DFT results

Calculations on ErHBr2 [P63/mmc] with rVV10 yield an average volume per atom of 22.1 Å3/atom.
With r²SCAN, we obtain for Sr₄ZnCdP₂As₂ [Pm, No. 6] a minimum optical phonon frequency ω_min at the Γ point (imaginary modes negative) of 49.64 1/cm.
Calculations on NbCoP [P-62m] with GGA-PBEsol yield a DOS near EF (about ±0.2 eV) of 0.787 states/eV per atom, a G_Hill of 124.0 GPa, a polycrystalline Young's modulus (Hill) of 319.5 GPa, a C11 of 406.2 GPa, a C12 of 174.1 GPa and a C13 of 183.2 GPa.
With r²SCAN, we obtain for SnGeSi₂O₈ [Cmmm, No. 65] an E_form of -2.26 eV per atom.
Calculations on Nb₂CN [Amm2, No. 38] with GGA-PBEsol yield an average volume per atom of 11.6 Å3/atom.
Calculations on Al₃NiPt₄ [I4/mmm, No. 139] with r²SCAN yield an E_form of -0.87 eV per atom.
With HSE, we obtain for Rb₂HfCl₂I₄ [C2/m, No. 12] ([100] axis strained uniaxially by +1%) an average volume per atom of 40.9 Å3/atom.
With MACE-MPA-0 (machine-learned potential), we obtain for 4H hexagonal Ag ([11-20] axis strained uniaxially by +1.2%) a minimum optical phonon frequency ω_min at the Γ point (imaginary modes negative) of 44.92 1/cm.
With B3LYP, we obtain for SiTe₂ [I-42d, No. 122] a computed minimum direct band gap of 2.653 eV.
Calculations on Rh2In3Sn [Fmm2] with PBEsol+DMFT yield a maximum PM-phase persistent d-shell moment of 0.048 μB, a largest equal-time local magnetic moment of any d shell of 1.143 μB and a quasi-particle mass in units of the bare band mass of 1.054.
With r²SCAN, we obtain for SnGeN₂ [I-42d, No. 122] a minimum optical phonon frequency ω_min at the Γ point (imaginary modes negative) of -265.0 1/cm.
Calculations on Ba₄MgZn₃Ge₄ [I-42m, No. 121] with LDA yield a DOS near EF (about ±0.4 eV) of 0.227 states/eV per atom.
Calculations on Mg2AgGaTe4 [I-42m] (+1.5% uniaxial strain along [001]) with GGA-PBEsol yield a minimum optical phonon frequency ω_min at the Γ point (imaginary modes negative) of 37.35 1/cm.
With MACE-MPA-0 (machine-learned potential), we obtain for Mg2Al3InO8 [Cm] a minimum optical phonon frequency ω_min at the Γ point (imaginary modes negative) of 43.49 1/cm.
With r²SCAN, we obtain for RaMg₂TeS₂ [Immm, No. 71] (remark: doubtful) a reciprocal of the direction-averaged inverse hole effective mass of 0.456 m_e.
Calculations on Ti₄AlC₂Se [P-6m2, No. 187] with r2SCAN+SOC yield a DOS near EF (about ±0.2 eV) of 0.245 states/eV per atom.